Calculated properties

pristine W(110), MoOF4 adsorbed on a full inhibitor layer of aniline (bound by aniline → C6H6N* + ½ H2; 2.0 per nm²), in-plane cell area 1.48 nm² / transition-state theory on optB88-vdW//r²SCAN+rVV10 (remark: not checked against measurements; with estimated vibrations) / activation energy of non-dissociative desorption at 400 °C (Arrhenius): 3.93 eV / base-10 logarithm of the rate constant for desorption of the intact molecule in s⁻¹ at 250 °C: -19.3 / base-10 logarithm of the rate constant for desorption of the intact molecule in s⁻¹ at 400 °C: -10.9 / base-10 logarithm of the rate constant for desorption of the intact molecule in s⁻¹ at 550 °C: -5.5
bare amorphous InGaZnO4, surface In atom (bonded to 4 O, and to Cl of the adsorbate; 1.1 Å below the adsorbate-free surface's top heavy atom) beside intact adsorbed ZnCl2, coverage 0.86 per nm² / PBEsol ΔSCF on r²SCAN+rVV10 geometries (remark: its lab check passed, but had no case like this; one small patch, and a learned potential made the glass) / EB(In 3d5/2) − EB(substrate In 3d5/2): 0.18 eV
the reaction AlH3I* → AlH3* + I* on Cu(111) / harmonic transition-state theory on optB88-vdW//rev-vdW-DF2 (remark: the same calculation in rev-vdW-DF2 missed its lab check on barriers) / log10 kb (s⁻¹ per site, unit coverages) at 300 °C: 10.5
silicon, substitutional copper, charge +1, spin 1, about C3v symmetry, nucleus: Si with 4 Si at 2.35 to 2.36 Å, 3.85 Å from the atom with the most spin, mean of 6 alike / PBEsol on HSE06 geometries (remark: the ground state is unsure) / local spin population from Voronoi analysis: 0.036 electrons